DFT results

We ran r²SCAN ΔSCF on an In atom (with a share of the trapped electrons; neighbours O at 2.10, 2.16, 2.18, 2.20 and 2.57 Å; nearest metal In at 3.04 Å; 1.93 Å from the defect) at an O vacancy (charge 0; the missing O was bonded to 3 In; nearest metals In at 1.8 Å, In at 1.9 Å, In at 2.3 Å, Ga at 3.2 Å and Zn at 3.6 Å) in reduced-density amorphous InGaZnO4 (ρ = 4.75 g cm⁻³) (remark: not checked against measurements; a learned potential made the glass) and found that its E_B(In 3d) − ⟨E_B(In 3d, defect-free film)⟩ is -0.61 eV.
When an In atom (with a share of the trapped electrons; neighbours O at 2.10, 2.12, 2.15 and 2.28 Å; nearest metal In at 2.87 Å; 1.85 Å from the defect) at an O vacancy (charge 0; the missing O was bonded to 3 In; nearest metals In at 1.5 Å, In at 1.9 Å, In at 2.6 Å, In at 3.0 Å and In at 3.5 Å) in In-Ga-Zn oxide (amorphous, 10:1:1 metal atomic ratio) is calculated with r²SCAN ΔSCF (remark: not checked against measurements; a learned potential made the glass), the E_B(In 3d) − ⟨E_B(In 3d, defect-free film)⟩ is -0.10 eV.
When a Zn–vacancy defect pair (Zn_In–V_O) in c-In2O3 (charge +1, on the In site with 6 O at 2.13 to 2.23 Å, atom: In with 5 O at 2.09 to 2.15 Å, 2.4 Å from the defect) is calculated with r²SCAN ΔSCF (remark: such values missed their lab check, which had only other elements), the In 3d BE shift referenced to the same crystallographic site in the pristine host is 0.81 eV, the In 3d XPS chemical shift vs. the mean of all indium sites in the defect-free crystal is 0.78 eV, the initial-state term of ΔE_B(In 3d) (defective minus perfect crystal, same site) is 0.88 eV and the screening contribution to the In 3d binding-energy shift with respect to the corresponding site in the pristine crystal is -0.07 eV.
We ran HSE06 ΔSCF on r²SCAN geometries on an In atom (neighbours O at 2.07, 2.10, 2.11, 2.11 and 2.22 Å; nearest metal Ga at 3.18 Å) in In-Ga-Zn oxide (amorphous, 3:1:1 metal atomic ratio) (quenched sample no. 2, free of defects) (remark: not checked against measurements; a learned potential made the glass) and found that its E_B(In 3d) − ⟨E_B(In 3d, defect-free film)⟩ is -0.04 eV.
We ran LAK ΔSCF on r²SCAN geometries on a metal with a share of the trapped electrons at interstitial H (charge -1; with two electrons trapped on metals) in In-Ga-Zn oxide (amorphous, 1:3:2 metal atomic ratio) (remark: not checked against measurements; a learned potential made the glass; without the cell's charged background, about 0.2 eV higher per unit of positive charge; some sites may ionize in a larger cell; some sites include a lasting rearrangement of the glass; most sites are probably less stable than at charge +1) and found that its average In 3d chemical shift at 14 indium sites from the mean indium binding energy in the defect-free film is -0.52 eV, its lowest In 3d binding energy shift among 14 In sites with respect to the In average in the defect-free film is -0.87 eV, its In 3d core-level binding energy shift relative to the In average in the defect-free film (maximum over 14 sites where the atom is In) is -0.21 eV, its average In 3d binding energy shift of the 5 In atoms coordinated by 3 O, with respect to the In average in the defect-free film is -0.62 eV and its average In 3d binding energy shift of the 6 In atoms coordinated by 4 O, with respect to the In average in the defect-free film is -0.41 eV.
We ran HSE06 ΔSCF on r²SCAN geometries on an In atom (neighbours O at 2.16, 2.19, 2.20, 2.21 and 2.25 Å; H at 1.81 Å; nearest metal In at 3.24 Å; 1.81 Å from the defect) at interstitial H (charge -1; as H on metal; nearest metals In at 1.8 Å, In at 2.1 Å, In at 3.1 Å, In at 3.5 Å and In at 3.7 Å) in In-Ga-O in the amorphous phase (In:Ga at. ratio 3:1) (remark: not checked against measurements; a learned potential made the glass; usually not the lowest form at this charge; without the cell's charged background, about 0.2 eV higher per unit of positive charge) and found that its E_B(In 3d) − ⟨E_B(In 3d, defect-free film)⟩ is -0.61 eV.
When an In atom (with a share of the trapped electrons; neighbours O at 2.12, 2.15, 2.20 and 2.33 Å; nearest metal In at 2.95 Å; 5.94 Å from the defect) at interstitial H (charge -1; as a hydroxyl; nearest metals Zn at 2.2 Å, Zn at 2.4 Å, In at 2.6 Å, In at 2.6 Å and In at 2.7 Å) in In-Zn-O in the amorphous phase (In:Zn at. ratio 1:1) is calculated with HSE06 ΔSCF on r²SCAN geometries (remark: not checked against measurements; a learned potential made the glass; metals trap two of the electrons, and in HSE06 such forms are almost never as stable as charge +1; includes a lasting rearrangement of the glass; without the cell's charged background, about 0.2 eV higher per unit of positive charge), the E_B(In 3d) − ⟨E_B(In 3d, defect-free film)⟩ is -0.06 eV.
When an In atom (neighbours O at 2.12, 2.13, 2.13, 2.14, 2.34 and 2.61 Å; nearest metal Ga at 3.18 Å) in In-Ga-Zn oxide (amorphous, 2:2:1 metal atomic ratio) (quenched sample no. 1, free of defects) is calculated with r²SCAN ΔSCF (remark: not checked against measurements; a learned potential made the glass), the E_B(In 3d) − ⟨E_B(In 3d, defect-free film)⟩ is 0.22 eV.